| crystal | symmetry | case | method | remark | result |
|---|---|---|---|---|---|
| aqueous cleavage of the Si-N bond of Si(NH2)2(OH)-NHSiH3 (a cluster model of silicon nitride) by NH2OH (by its O) | - | 3 further explicit waters, etchant at 1 mol/L, associative path | PBE0-D3(BJ)/SMD//B3LYP-D4 | this method missed its lab check; in ωB97M-V/SMD it lies below a neighboring minimum, so is no barrier from that side | ΔG‡(TS2, H transfer) measured from the separated reactants at 25 °C 9.2 kJ mol⁻¹ |
| α-quartz SiO2 | - | complex of a substitutional arsenic impurity at the silicon site and a vacancy on the oxygen sublattice, charge -1 | r²SCAN | such values missed their lab check | oxygen 1s initial-state core-level shift (CLS) in binding energy with respect to the pristine crystal, for the one atom with the lower value among 2 inequivalent types 3.4 Å from the center of the defect -0.67 eV; initial-state ΔE_B(O 1s) w.r.t. perfect crystal (one atom at r = 3.4 Å from defect center, higher-valued of 2 site types at this r) -0.57 eV; O 1s initial-state CLS (binding-energy scale, perfect-crystal reference) of one atom at a distance of 3.5 Å from the defect centre -0.76 eV; O 1s initial-state CLS (binding-energy scale, perfect-crystal reference) of one atom at a distance of 3.7 Å from the defect centre -0.62 eV; O 1s initial-state CLS (binding-energy scale, perfect-crystal reference) of one atom at a distance of 4.9 Å from the defect centre -1.09 eV |
| monoclinic HfO2 | P21/c | Mg on Hf's site, charge -2 | HSE06 | - | Mg self-force constant along the softest principal axis 6.6 eV/Å²; on-site force constant of Mg along the intermediate principal axis 8.0 eV/Å²; on-site force constant of Mg along the stiffest direction 9.5 eV/Å² |
| an O vacancy near the interface of Al2O3 on GaN(0001) | - | 1.1 Å into the amorphous Al2O3 from interface 2, the N face, (000-1), of GaN against Al2O3, at a site bonded to 3 Al | HSE06 | one site in one model; a nearby site is lower; a lower state of another sort isn't counted; a lower structure may be missing; this method missed its lab check | +2/+1 trap level above the GaN valence band edge 1.23 eV; trap level (+2/+1) below E_C of GaN 1.98 eV; defect level (+2/+1) above E_V of a-Al2O3 2.55 eV; thermodynamic transition level (+2/+1), energy below the conduction band minimum of amorphous Al2O3 2.89 eV |
| polar o-HfO2 co-doped with cation-site La (12.5%) and anion-site F (6.25%) | - | stress-free, one quasi-random Hf28La4O60F4 cell, uniform polarization reversal with oxygen crossing the cation planes, through Pbcm | LDA | the same calculation in r2SCAN+rVV10 missed its lab check; real films switch at far lower fields | intrinsic coercive field for forward switching, from the steepest slope of the energy path 18.5 MV/cm; intrinsic coercive field from the maximum slope of the switching path, backward 16.3 MV/cm |
| clean W(110) surface | - | reaction MoCl5 → MoCl4* + Cl* at a full inhibitor layer of butylphosphonic acid (bound by BuPO3H2 → PC4H10O3* + ½ H2; 5.4 per nm²), 1.48 nm² cell | optB88-vdW//r²SCAN+rVV10 | not checked against measurements; a product has no bond to the surface, and might desorb; other bonds change too | ΔE_r for forming the adsorbed products from the non-interacting reactants -1.37 eV |
| monoclinic (P21/c) HfO2 with La on 6.25% and Gd on 6.25% of cation sites and compensating vacancies on 3.12% of O sites | - | stress-free, one quasi-random Hf28La2Gd2O62 cell | r²SCAN+rVV10 | - | β 98.2 °; V per cation 35.18 Å^3 |
| GaAs | - | substitutional fluorine impurity at the arsenic site, charge +1, spin 1/2, about Cs symmetry, nucleus: Ga with 4 As at 2.45 to 2.46 Å, 4.04 Å from the atom with the most spin, mean of 2 alike | HSE06 | this charge is never the stable one; the isotropic part lacks core polarization | ⁶⁹Ga A-tensor eigenvalue of least magnitude 90.5 MHz; gallium-69 hyperfine parameter along the principal axis of second-strongest coupling 92.3 MHz; gallium-69 hyperfine parameter along the principal axis of strongest coupling 108 MHz |
| aqueous conversion of [Cr(C2H7NO)(H2O)5]³⁺ (octahedral, quartet, ligand bound by 1 alcohol O, protonated at amine N) to [Cr(C2H8NO)(OH)(H2O)4]³⁺ (octahedral, quartet, ligand bound by 1 alcohol OH, protonated at amine N and coordinated alcohol O) | - | balanced by liquid water; ligand, in any protonation state: ethanolamine | ωB97M-V/SMD//B3LYP-D4 with no outer waters | not checked against measurements | standard Gibbs energy change (ΔG°, 25 °C) 2.2 kJ mol⁻¹ |
| melt-quenched amorphous InGaZnO4 (quench rate 270 K/ps) | - | In atom (neighbours O at 2.10, 2.16, 2.22, 2.23, 2.24 and 2.27 Å; nearest metal Zn at 3.10 Å; 5.0 Å from the defect) at an O vacancy (charge +1; the missing O was bonded to 2 In, 1 Ga and 1 Zn; nearest metals Ga at 1.9 Å, Zn at 2.0 Å, In at 2.2 Å, In at 2.3 Å and Ga at 3.7 Å) | LAK on r²SCAN geometries | not checked against measurements; a learned potential made the glass; it may ionize in a larger cell; the isotropic part lacks core polarization; this form is never the stable one in HSE06 | ¹¹⁵In Fermi contact hyperfine coupling 208 MHz; principal hyperfine parameter A_ii of ¹¹⁵In (smallest in magnitude) 205 MHz; principal hyperfine parameter A_ii of ¹¹⁵In (second largest in magnitude) 205 MHz; ¹¹⁵In hyperfine interaction along the principal axis of strongest coupling 215 MHz |
| carbon-doped oxide (SiCOH) with two CH3 for every three Si (amorphous Si27C18O45H54 model) | - | reaction Si-O + HF → Si-F + H-O of one molecule with one Si-O bond, at one 1.64 Å bond picked for a low product, with the attacked Si bonded to 3 O and 1 C, and the leaving O to 2 Si at an angle of 134° to the bond | r²SCAN+rVV10 | not checked against measurements; the glass is a bond-switching model | pre-reaction complex (PRC) formation energy from the free gas molecule and the empty glass host -0.40 eV |
| HCHO on Mo(321) | - | - | r²SCAN+rVV10//rev-vdW-DF2 | the same calculation in rev-vdW-DF2 missed its lab check on binding energies | adsorption free energy in the harmonic approximation at 200 °C and 10 Pa -1.57 eV; adsorption free energy in the harmonic approximation at 300 °C and 10 Pa -1.31 eV; adsorption free energy in the harmonic approximation at 400 °C and 10 Pa -1.05 eV |
| amorphous In-Ga-Zn oxide (In:Ga:Zn = 2:1:3) | - | O atom (bonded to 3 In; to 4 In without the defect; 2.44 Å from the defect) at interstitial H (charge -1; as H on metal; nearest metals In at 1.8 Å, In at 2.5 Å, In at 2.9 Å, In at 3.2 Å and Zn at 3.3 Å) | HSE06 on r²SCAN geometries | such values missed their lab check; a learned potential made the glass; usually not the lowest form at this charge | oxygen-17 quadrupolar coupling C_Q 5.54 MHz |
| beryllium-doped wurtzite ZnO (8.33% of cation sites) | - | (0001) film at -1% biaxial strain, one quasi-random Zn44Be4O48 cell, single domain | PBEsol | not checked against measurements | piezoelectric modulus e33 1.08 C m⁻²; piezoelectric modulus e31 -0.71 C m⁻²; piezoelectric modulus e15 -0.52 C m⁻²; e31,f -1.21 C m⁻² |
| polar orthorhombic (Pca21) HfO2 with Al on 6.25% of the cation sites, Sc on 6.25% of the cation sites and compensating vacancies on 3.12% of the O sites | - | stress-free, one quasi-random Hf28Al2Sc2O62 cell, uniform polarization reversal with the polar and spacer layers swapping roles | HSE06 on r²SCAN+rVV10 geometries | not checked against measurements | ΔE_sw (switching barrier) 40.8 meV per formula unit |
| 4H-SiC | - | complex of a substitutional chlorine impurity at the carbon site and a vacancy on the silicon sublattice, 4H polytype, charge 0, spin 1/2, on the hexagonal site of C and the quasi-cubic site of Si, about C1 symmetry, nucleus: Si with 4 C at 1.84 to 1.90 Å, 1.84 Å from the atom with the most spin, the lower in isotropic coupling's size of 2 such | r²SCAN on HSE06 geometries | - | atomic spin population (Voronoi partitioning) 0.010 electrons |
| reaction Rh(Cp)* → Rh(cyclo[CCHCHCHCH])* + H* on Al/Rh-terminated RhAl(110) | - | - | r²SCAN+rVV10//rev-vdW-DF2 | the same calculation in rev-vdW-DF2 missed its lab check | barrier height from the adsorbed reactant to the transition state 1.36 eV |
| H-terminated GaN(0001) apart from the reaction site | - | reaction InCH3(g) + NH2* → NH(InH(CH3))* (insertion in a surface bond) at a surface Ga atom, H on three top atoms in four, a neighbouring Ga bears H, 1.05 nm² cell | RPBE//r²SCAN+rVV10 | not checked against measurements; the surface rearranged as it relaxed | E_ads of the unreacted molecule (negative = bound) -1.74 eV; reaction energy ΔE, separated reactants → product -0.52 eV |
| amorphous ZrO2 network | - | reaction Zr-O + H2 → Zr-H + H-O of one molecule with one Zr-O bond, at one 2.16 Å bond picked for a low product, with the attacked Zr bonded to 6 O, and the leaving O to 3 Zr at angles of 101° and 102° to the bond | rev-vdW-DF2 on r²SCAN+rVV10 geometries | the same calculation in r2SCAN+rVV10 missed its lab check on reaction energies; a learned potential made the glass; other bonds change too; the search is unsure in glasses with a metal; the attacked bond doesn't fully break; includes a lasting rearrangement of the glass | reaction energy ΔE referenced to the isolated molecule and the bare glass, negative if favorable 0.50 eV |
| SiMe3(OMe) adsorbed on bare Si(100), with buckled dimers (p(2×2)) | - | coverage 0.85 per nm², reacted: split into SiC3H9O (on Si) and CH3 (on Si), 1 C-O bond opened | HSE06-D3//r²SCAN+rVV10 | the same calculation in r2SCAN+rVV10 missed its lab check; other products may be lower | ΔE_ads, reactive, from the gas phase (exothermic < 0) -4.33 eV |
| interface-adjacent H interstitial at the coherent Al0.25Ga0.75N/GaN(0001) heterointerface | - | 2.7 Å into the GaN from interface 1, the Ga face, (0001), of GaN against Al0.25Ga0.75N, bonded to 1 Ga + 1 N at charge +1, bonded to 3 Ga at charge -1 | HSE06 | one site in one model; this method missed its lab check | +1/-1 trap level above the GaN valence band edge 2.86 eV; trap level (+1/-1) below E_C of GaN 0.36 eV; +1/-1 trap level above the Al0.25Ga0.75N valence band edge 3.09 eV; trap level (+1/-1) below E_C of Al0.25Ga0.75N 0.62 eV |
| gaseous Te(tBu)Cl | - | - | PBE0-D3(BJ) | - | μ 2.86 D; HOMO energy, E_HOMO -6.07 eV; calculated HOMO-LUMO energy gap 4.02 eV; zero-point energy (ZPE) 321.2 kJ mol⁻¹; standard entropy S° at 298 K 388 J/(mol K); harmonic frequency of the strongest IR band 3030 cm^-1 |
| a-InZnO (In:Zn = 1:3) | - | 11 non-hydroxyl O atoms (those within 4 Å of the defect) at interstitial H (charge -1; as a hydroxyl; nearest metals Zn at 2.2 Å, Zn at 2.4 Å, Zn at 2.4 Å, In at 2.6 Å and Zn at 2.7 Å) | r²SCAN | not checked against measurements; a learned potential made the glass; it may ionize in a larger cell; metals trap two of the electrons, and in HSE06 such forms are almost never as stable as charge +1; includes a lasting rearrangement of the glass; without the cell's charged background, about 0.2 eV higher per unit of positive charge | mean O 1s binding energy shift in the initial-state approximation, relative to the same atoms without the defect 0.00 eV |
| NF3 adsorbed on TiN(111) terminated by a complete O layer on the sites of the next N layer | - | coverage 1.08 per nm², intact | rev-vdW-DF2 | not checked against measurements; an idealized termination; at best metastable, as a reacted form is lower in r2SCAN+rVV10 | binding energy to the surface (negative if bound) -0.16 eV |
| gas-phase reaction SnH3(CF3) → SnH2 + CHF3 | - | - | ωB97M(2)//PBE0-D3(BJ) | not checked against measurements | ΔrH(298 K) 40.3 kJ mol⁻¹ |
| Co(0001) (clean) vs. a-SiO2 (4.1 OH nm⁻²) | - | initial uptake of HfCl4 after the inhibitor butanal (100 Pa; a full layer wherever it stays), precursor at 10 Pa | transition-state theory on optB88-vdW//r²SCAN+rVV10 (no better than guessing on published processes) | r2SCAN+rVV10 missed its lab check on sticking probabilities; first steps on ideal surfaces, not a film's selectivity; one patch of a glass that a learned potential made; the limits are for a further step that takes 1 s or no time; the slab has a lower form; this approach missed its lab check on selectivity; uptake on Co(0001) is rough | lower estimate of log10 of the relative uptake rate, Co(0001) vs. SiO2, at T = 150 °C -40.2; lower estimate of log10 of the relative uptake rate, Co(0001) vs. SiO2, at T = 250 °C -35.9; lower estimate of log10 of the relative uptake rate, Co(0001) vs. SiO2, at T = 350 °C -32.9; orders of magnitude by which uptake on Co(0001) is faster than on SiO2 at 150 °C, upper limit -36.1; orders of magnitude by which uptake on Co(0001) is faster than on SiO2 at 250 °C, upper limit -30.0; orders of magnitude by which uptake on Co(0001) is faster than on SiO2 at 350 °C, upper limit -25.9 |
| bond scission of adsorbed CHC that gives C2* and H* on nickel (111) | - | - | r²SCAN+rVV10//rev-vdW-DF2 | the same calculation in rev-vdW-DF2 missed its lab check | barrier height from the adsorbed reactant to the transition state 1.28 eV |
| amorphous Al2O3 surface with an OH density of 7.2 nm⁻² | - | reaction OH* + triazole → C2H2N3* + H2O (triazole = 1,2,4-triazole), 1.11 nm² cell | ωB97M-V//r²SCAN+rVV10 | not checked against measurements; one patch of a glass that a learned potential made; other bonds change too; the slab has a lower form | ΔE_r for forming the adsorbed products from the non-interacting reactants -0.71 eV; overall reaction energy, separated reactants to separated products -0.04 eV; byproduct desorption energy, E_des 0.68 eV |
| interstitial H near the Si(110)/SiO2 interface | - | 0.0 Å into the Si from interface 2, bonded to 1 O at charge +1, bonded to 1 Si at charge -1 | HSE06 | one site in one model; a metastable level; a charge may be bound only by the small cell; this method missed its lab check; includes rebonding | E − E_v of Si for the vertical -1 → 0 transition 0.15 eV; energy gained by relaxing the defect in charge state 0 from the geometry of charge state -1 0.43 eV; offset ΔQ of the potential energy minima in the configuration coordinate diagram, 0/-1 4.3 amu^½ Å |
| V_O near the interface of SiO2 on Si0.75Ge0.25(001), Si0.75Ge0.25 lattice-matched in plane to Si | - | 4.5 Å into the amorphous SiO2 from interface 2, at a site bonded to 2 Si | HSE06 | one site in one model | total spin moment in charge state +1 1 Bohr magnetons; smallest Si-Si interatomic distance across the vacant site (charge state +1) 4.48 Å; Hirshfeld spin population of the most spin-polarized atom, Si, charge state +1 0.69 Bohr magnetons |
| GaAs (F-43m) with C on 6.25% of the As sites (1.4×10²¹ cm⁻³) | - | periodic array of neutral dopants, at the undoped r2SCAN lattice, no spin-orbit coupling | r²SCAN | the same calculation in HSE06 missed its lab check | calculated dopant-induced band-gap change ΔE_g between host-derived band edges -0.232 eV |
| amorphous Si3N4 film surface with NH2 and NH site densities of 4.3 and 4.3 nm⁻², respectively | - | reaction N-H* + SiH4 → N-SiH3* + H2, 1.16 nm² cell, gas at 10 Pa | transition-state theory on HSE06-D3(BJ)//r²SCAN+rVV10 | r2SCAN+rVV10 missed its lab check on sticking probabilities; its edge-sharing tetrahedra may be unusually reactive; one patch of a glass that a learned potential made; the saddle may be that of another motion; the slab has a lower form | log10(net TOF / s⁻¹) at 150 °C, without competing reactions -11.7; log10(net TOF / s⁻¹) at 250 °C, without competing reactions -9.4; log10(net TOF / s⁻¹) at 350 °C, without competing reactions -7.8; log10(net TOF / s⁻¹) at 450 °C, without competing reactions -6.6 |